Computed values

When CoRh₄ in No. 87 (in the IrRh₄ lattice) is calculated with optB88-vdW, the magnetic moment per atom is 0.42 μ_B/atom.
When Ca₂MgRhO₆ in No. 148 ((0001) biaxial strain, ε = -3.6%) is calculated with rSCAN (remark: not the ground state), the magnetic moment per atom is 0.00 μ_B/atom.
When Ti2CrMo in P4/mmm (on the lattice of V2CrMo) is calculated with r²SCAN+rVV10, the magnetic moment per atom is 0.58 μ_B/atom.
When Mn₂Fe₃Pd₂Ni₃ in No. 123 is calculated with HSE06, the magnetic moment per atom is 2.07 μ_B/atom.
We ran PBEsol on Y₃TiO in No. 221 and found that its magnetic moment per atom is 0.14 μ_B/atom.
When Mn₄GaSn₃ in No. 146 is calculated with r2SCAN, the magnetic moment per atom is 1.69 μ_B/atom.
When Co2Ru2GeSi in P4mm is calculated with rev-vdW-DF2+SOC, the magnetic moment per atom is 0.35 μ_B/atom.
We ran LDA on TaCrIrNi in No. 47 and found that its magnetic moment per atom is 0.00 μ_B/atom.